Simulation summary

Q: What does rev-vdW-DF2//r2SCAN+rVV10 give for the reaction C5H5* + H* → CpH (ligand's removal by adsorbed hydrogen; following CpH → C5H5* + H*) on Ru(0001) clean surface (1.01 nm² cell) (remark: not checked against measurements)?
A: The net reaction energy to the desorbed, separated products is 2.90 eV, the energy change of reaction up to the adsorbed products is 0.60 eV and the energy of desorption of the gaseous product is 2.31 eV.

Task: estimate the optB88-vdW//r2SCAN+rVV10 result for the reaction GaMe3 → C3H8Ga* + H* (by C-H scission; GaMe3 = trimethylgallium) on clean Mo(110) surface (1.12 nm² cell) (remark: not checked against measurements).
Answer: reaction energy before product desorption, relative to the separated reactants -1.96 eV